Simulation summary

η-Fe5Si3; r2SCAN; abs. cross section per particle volume (small sphere in water, 400–700 nm): 15 μm²/μm³; abs. cross section per particle volume (small sphere in water, 700–1350 nm): 5.2 μm²/μm³
monoclinic Na3Th2PaTe6 (C2/m); r2SCAN+rVV10; total DOS at the Fermi energy calculated with SOC: 0.42 per eV per atom
monoclinic RbK2HgF6 (P21/c); r2SCAN; electric field gradient Vzz at Rb: -4.79 ×10²¹ V/m²; rubidium electric field gradient (EFG) asymmetry parameter: 0.96; modulus of the rubidium nuclear quadrupole coupling e²Qq/h: 15.5 MHz; highest Rb NQR frequency: 8.85 MHz; electric field gradient Vzz at K: 2.13 ×10²¹ V/m²; potassium electric field gradient (EFG) asymmetry parameter: 0.70
hexagonal Zr3NiPt2Zn3 (P-62m); r2SCAN; (ρλ)_max (worst transport axis): 20.5 ×10⁻¹⁶ Ω m²
orthorhombic TlPdPaS3 (Cmcm); r2SCAN+rVV10; per-atom electron population of the occupied Pa(5f) states: 1.7; protactinium 5f band centre (filled states only, valence band top at zero): -1.90 eV; per-atom electron population of the occupied S(3p) states: 4.3; sulfur 3p band centre (filled states only, valence band top at zero): -3.54 eV
trigonal Li3LaP2 (P-3m1); r2SCAN; electron density-of-states effective mass: 1.0 mₑ; NC (300 K): 2.5e+19 per cm³; energy difference between the first and second conduction bands: 1.62 eV; hole effective mass mp*: 0.60 mₑ; hole DOS effective mass: 2.0 mₑ; effective density of states for holes at T = 300 K: 7.2e+19 per cm³
C16H12ClFN2 (P-1); r2SCAN+rVV10; average electron effective mass: 5.50 mₑ
SrLaNiTaO6 (F-43m); HSE06; calculated band gap: 4.80 eV